{"formula": "reaction O2CH(g) + e⁻ → HCO⁻(g) + O(g)", "case": "parent molecule: the neutral radical of the formato ligand", "xc": "ωB97M-V//ωB97X-D3(BJ)", "remark": "not checked against measurements", "thermochemical threshold at 0 K [eV]": 3.92}
{"formula": "amorphous MoO3 with 4.1 OH per nm² (a model of molybdenum's native oxide)", "case": "reaction HfCp(NMe2)3 → Hf(C5H5)(NMe2)2* + NMe2* (HfCp(NMe2)3 = (cyclopentadienyl)tris(dimethylamido)hafnium), 1.46 nm² cell", "xc": "HSE06-D3(BJ)//r2SCAN+rVV10", "remark": "r2SCAN+rVV10 missed its lab check on barriers; a lower path may exist; an electron probably moves on adsorption; its electronic state is in doubt; one patch of a glass that a learned potential made; the path was followed in a higher electronic state", "energy barrier with respect to the adsorbed state [eV]": 1.04}
{"formula": "Ru(C6H6)(chd) adsorbed on Ru(10-15)", "case": "chd: 1,3-cyclohexadiene", "xc": "RPBE//rev-vdW-DF2", "remark": "the same calculation in rev-vdW-DF2 missed its lab check on binding energies; some starts fell apart, so it may be short-lived", "adsorption free energy in the harmonic approximation at 200 °C and 10 Pa [eV]": 0.28, "adsorption free energy in the harmonic approximation at 300 °C and 10 Pa [eV]": 0.58, "adsorption free energy in the harmonic approximation at 400 °C and 10 Pa [eV]": 0.87}
{"formula": "gaseous Si(OEt)3⁻", "case": "singlet, anion of: triethoxosilicon", "xc": "ωB97X-D3(BJ)", "charge on the Si atom from Hirshfeld population analysis (HPA) [e]": 0.03, "Hirshfeld charge on each ethoxo ligand [e]": -0.34}
{"formula": "monocation [Al(C2H3O2)(OH)(H2O)4]⁺ in water solution", "case": "octahedral, singlet, ligand bound by 1 carboxyl O; ligand, in any protonation state: acetate", "xc": "B3LYP-D4/C-PCM with 12 explicit outer waters", "mean aluminum–carboxyl oxygen bond length [angstrom]": 1.892, "mean Al–OH bond distance [angstrom]": 1.837, "Al–water bond distance (avg.) [angstrom]": 1.942, "number of H-bonds donated to outer-shell waters": 7, "count of accepted hydrogen bonds from outer-sphere water": 3}
{"formula": "bare Ir(111)", "case": "Zr atom (bonded to 3 N and 5 C) of intact adsorbed ZrCp(NMe2)3, coverage 0.98 per nm²", "xc": "PBEsol ΔSCF on r2SCAN+rVV10 geometries", "remark": "not checked against measurements; at best metastable, as a reacted form is lower; less sure for a transition metal in a compound", "core-level Zr 3d5/2 binding-energy shift (relative to Zr bonded to 3 N and 5 C in gaseous ZrCp(NMe2)3, after adding the adsorbate-free surface's work function) [eV]": 0.87}
{"formula": "reaction CH3CH2CH* → CH3CH2C* + H* on CsCl-type RuSi(110)", "xc": "non-spin-polarized r2SCAN+rVV10//rev-vdW-DF2", "remark": "the same calculation in rev-vdW-DF2 missed its lab check; these minima needn't be the lowest", "forward barrier height from the neighboring reactant-side minimum to the saddle point [eV]": 0.208, "reverse E_a from the product-side minimum next to the TS [eV]": 0.282}
{"formula": "clean monoclinic HfO2(-111)", "case": "ordered monolayer of the thiol C10H5F17S (R-SH → RS* + H*, R = 1H,1H,2H,2H-perfluorodecyl, H* on a surface anion)", "xc": "BEEF-vdW on rev-vdW-DF2 geometries", "remark": "not checked against measurements; a small difference, which magnifies errors; at one density or more, protons moved, so the layer isn't quite the equation's product", "ΔE per added molecule (2.29 → 3.44 molecules/nm², ΔE < 0 favorable) [eV]": -1.5}
{"formula": "Si-terminated TiSi(210) (lattice constants b < c < a) with adsorbed C2H4", "xc": "RPBE//rev-vdW-DF2", "remark": "the same calculation in rev-vdW-DF2 missed its lab check", "chemisorption or physisorption energy (negative if bound) [eV]": 0.00, "formation energy ΔE_f with respect to gaseous CH4 and H2 [eV]": 2.42}
{"formula": "Al(N(CH3)2)2Cl on the Al termination of Al3Ti(110)", "xc": "detailed balance with unit sticking on r2SCAN+rVV10//rev-vdW-DF2", "remark": "the same calculation in rev-vdW-DF2 missed its lab check on binding energies", "log10 k_des(200 °C) in s⁻¹": -11.3, "log10 k_des(300 °C) in s⁻¹": -5.9, "log10 k_des(400 °C) in s⁻¹": -2.1}
{"formula": "4H-SiC(0001), with one OH on each top Si atom", "case": "ordered monolayer of the silanetriol C8H20O3Si (O-H* + R-Si(OH)3 → O-Si(OH)2R* + H2O, R = octyl), 3.49 × 10¹⁴ molecules/cm², 2 per cell", "xc": "r2SCAN+rVV10 on rev-vdW-DF2 geometries", "remark": "not checked against measurements; on the hexagonally stacked one of this polytype's two terraces; the silanes aren't cross-linked", "average reaction energy per adsorbate (uncoated surface and gas as reference, negative = favourable) [eV]": -0.96}
{"formula": "hydroxylated monoclinic ZrO2(-111), with 4.5 bridging OH per nm²", "case": "reaction [C6H5N]H* + HfCl4 → [C6H5N]HfCl3* + HCl at a full inhibitor layer of aniline (bound by aniline + OH* → C6H6N* + H2O; 2.3 per nm²), 1.33 nm² cell", "xc": "HSE06-D3(BJ)//r2SCAN+rVV10", "remark": "not checked against measurements; a higher saddle may lie on the way; from a constrained structure, not a true saddle; the true top may be higher", "energy of the transition state with respect to the separated reactants [eV]": -0.78, "energy barrier with respect to the adsorbed state [eV]": 1.15}
{"formula": "AlMe3 adsorbed on GaAs(110), with one OH on each top Ga and one H on each top As", "case": "coverage 0.74 per nm², reacted: split into AlC2H7O (with OH from the surface, unbound) and CH3 (on Ga), 1 Al-C bond opened", "xc": "r2SCAN+rVV10", "remark": "not checked against measurements; counts from the monomer, though the vapour can be largely dimers; the surface is metastable, as it has a lower form; other products may be lower", "reactive adsorption energy relative to the gas-phase molecule (negative = exothermic) [eV]": -2.12}
{"formula": "[RuF3(OH)3]2- (solvent: water)", "case": "octahedral, S = 1", "xc": "B3LYP-D4/C-PCM with no outer waters", "highest harmonic vibrational frequency [cm⁻¹]": 3758}
{"formula": "transition state of the gas-phase silylation Hf(N(CH3)2)4 + SiH4 → Hf(N(CH3)2)3(SiH3) + HN(CH3)2", "case": "singlet reaction channel", "xc": "ωB97X-D3(BJ)", "forming H–N bond length [angstrom]": 1.36, "Mayer's bond order for the nascent hydrogen-nitrogen bond": 0.31}
{"formula": "CoSi2(111) without adsorbates, its outer trilayer consisting of one Co plane between two Si planes", "case": "Cl atom (bonded to Si of the surface) of reacted TaCl5 (split into Cl3Ta (on Co and Si), Cl (on Si) and Cl (on Co and Si)), areal coverage of 0.91 per square nanometer", "xc": "PBEsol ΔSCF on r2SCAN+rVV10 geometries", "remark": "not checked against measurements; other products may be lower", "shift in chlorine 2p3/2 binding energy, referred to the vacuum level by adding the adsorbate-free surface's work function, from the average for nonequivalent Ta-bonded Cl atoms in TaCl5 vapor [eV]": -2.33}
{"formula": "gaseous PbF4", "case": "name: lead tetrafluoride", "xc": "binary-encounter-Bethe (BEB) theory on Hartree-Fock orbitals with an ωB97M-V threshold", "remark": "not checked against measurements; too low, as an outer core shell is left out", "total electron ionization cross section at 15 eV [Å²]": 0.0157, "total electron ionization cross section at 20 eV [Å²]": 0.671, "total electron ionization cross section at 30 eV [Å²]": 2.78, "total electron ionization cross section at 50 eV [Å²]": 5.13, "total electron ionization cross section at 70 eV [Å²]": 6.18, "total electron ionization cross section at 100 eV [Å²]": 6.69}
{"formula": "gaseous NHI2", "xc": "PBE0-D3(BJ)", "molecular dipole moment [D]": 0.97, "HOMO energy level [eV]": -7.08, "calculated ΔE_HOMO-LUMO [eV]": 3.99, "ZPE correction to the electronic energy [kJ mol⁻¹]": 40.2, "S° at T = 298 K [J/(mol K)]": 313, "calculated harmonic wavenumber of the strongest IR absorption band [cm⁻¹]": 3503}
{"formula": "SiO2 glass", "case": "reaction Si-O + NH3 → Si-NH2 + H-O of one molecule with one Si-O bond, for one representative 1.63 Å Si–O bond, attacked Si coordinated by 4 O, leaving O by 2 Si, Si–O–Si angle 125°", "xc": "r2SCAN on r2SCAN+rVV10 geometries", "remark": "the same calculation in r2SCAN+rVV10 missed its lab check on reaction energies; a learned potential made the glass; other bonds change too", "net reaction energy E_rxn (reference: molecule in vacuum and empty glass matrix, negative values favorable) [eV]": 1.18}
{"formula": "an isolated pair of neutral Mn and Sn atoms", "case": "lowest electronic state found, positive if the Sn end is positive", "xc": "scalar-relativistic r2SCAN", "electric dipole moment at an internuclear distance of 0.7 Å [D]": 1.20, "electric dipole moment at an internuclear distance of 0.8 Å [D]": 1.68, "electric dipole moment at an internuclear distance of 0.9 Å [D]": -2.01, "electric dipole moment at an internuclear distance of 1 Å [D]": 0.73, "electric dipole moment at an internuclear distance of 1.1 Å [D]": -0.90, "electric dipole moment at an internuclear distance of 1.2 Å [D]": -1.72}
{"formula": "antipolar Pbca phase of Hf0.5Zr0.5O2 with 6.25% of the cations replaced by La, another 3.12% by Ge and 1.56% of the O atoms removed for charge compensation", "case": "zero stress, one Zr15Hf14La2GeO63 special quasirandom structure (SQS)", "xc": "HSE06 on r2SCAN+rVV10 geometries", "remark": "not checked against measurements", "HOMO offset relative to the polar orthorhombic Pca2_1 phase, with levels aligned at the anions [eV]": -0.05, "conduction band minimum relative to that of the polar Pca21 phase (aligned at the anions) [eV]": 0.31}
{"formula": "wurtzite GaN", "sg": "P63mc", "case": "Sn on Ga's site next to interstitial H, charge 0, atom: N with 4 Ga at 1.92 to 1.97 Å, 2.3 Å from the defect", "xc": "r2SCAN ΔSCF", "remark": "such values missed their lab check", "N 1s XPS chemical shift relative to the defect-free host [eV]": -0.28, "N 1s initial-state CLS vs. defect-free bulk [eV]": -0.24, "ΔE_B(N 1s) due to final-state effects (vs. the pristine host) [eV]": -0.04}
{"formula": "CH2CNC adsorbed on Al-terminated RuAl(100)", "xc": "r2SCAN+rVV10//rev-vdW-DF2", "remark": "the same calculation in rev-vdW-DF2 missed its lab check", "formation energy relative to CH4(g), NH3(g) and H2(g) [eV]": 6.09}
{"formula": "β-Si3N4", "sg": "P63/m", "case": "C on N's site next to a vacancy of N, charge -1, spin 1/2, on the N site with 3 Si at a mean 1.73 Å and the N site with 3 Si at a mean 1.74 Å, about Cs symmetry", "xc": "HSE06 hybrid DFT", "total spin-up minus spin-down population of the C atoms [electrons]": 0.01, "total spin-up minus spin-down population of the N atoms [electrons]": 0.29, "total spin-up minus spin-down population of the Si atoms [electrons]": 0.70}
{"formula": "electron-induced dipolar dissociation of gaseous AlBr2 into Br⁻ and AlBr⁺", "xc": "B2GP-PLYP-D3(BJ)//ωB97X-D3(BJ)", "remark": "not checked against measurements", "thermochemical threshold at 0 K [eV]": 8.08}
{"formula": "H2 adsorbed on bare bixbyite Y2O3(111)", "case": "coverage 0.52 per nm², intact", "xc": "ωB97M-V//r2SCAN+rVV10", "E_slab+ads − E_slab − E_ads,free [eV]": -0.18}
{"formula": "an O vacancy near the interface of HfO2/SiO2 on Si0.5Ge0.5(001) strained to Si", "case": "0.1 Å into the amorphous SiO2 from interface 1, the upper (001) face of Si0.5Ge0.5 against SiO2, at a site bonded to 2 Si", "xc": "HSE06 hybrid DFT", "remark": "one site in one model; one charge is only metastable; not converged with the cell's size; this method missed its lab check; includes rebonding", "mass-weighted displacement ΔQ between charge states 0 and -2 [amu^½ Å]": 13.5}
{"formula": "the gas-phase dissociative electron attachment e⁻ + ReO2F → ReO2⁻ + F", "xc": "ωB97M-V//ωB97X-D3(BJ)", "remark": "not checked against measurements", "thermochemical threshold at 0 K [eV]": 3.45}
{"formula": "solid C4H11ClSi (SMILES C[Si](C)(C)CCl)", "case": "molecular crystal, space group Pna21, 4 formula units per primitive cell", "xc": "rev-vdW-DF2", "remark": "this method missed its lab check on differences between like compounds; melting and decomposition are ignored; this functional's sublimation energies depend on the pseudopotentials", "log10 vapour pressure (Pa) at -75 °C": -0.4, "log10 vapour pressure (Pa) at -25 °C": 2.6, "log10 vapour pressure (Pa) at 25 °C": 4.6, "temperature for a sublimation pressure of 1 Torr [K]": 239}
{"formula": "gas-phase dissociation MnCp⁻ → Mn + Cp⁻", "xc": "ωB97M-V//ωB97X-D3(BJ)", "remark": "not checked against measurements", "0 K dissociation energy [eV]": 1.17}
{"formula": "tetragonal (P42/nmc) ZrO2 co-doped with La on 12.5% and Ti on 6.25% of the cation sites, with compensating vacancies on 3.12% of the O sites", "case": "zero stress, one Zr26La4Ti2O62 special quasirandom structure (SQS)", "xc": "r2SCAN+rVV10", "remark": "not checked against measurements; the tetragonal cell is distorted, and is tetragonal only on average", "mean optical dielectric constant": 5.04}
{"formula": "gas-phase reaction BMe2Br → BMeBr + Me", "xc": "a collision-limit estimate on ωB97M-V//PBE0-D3(BJ)", "remark": "not checked against measurements", "log10 of the upper limit to the high-pressure-limit rate constant (s⁻¹) at 200 °C": -30.6, "log10 of the upper limit to the high-pressure-limit rate constant (s⁻¹) at 300 °C": -22.0, "log10 of the upper limit to the high-pressure-limit rate constant (s⁻¹) at 400 °C": -16.0}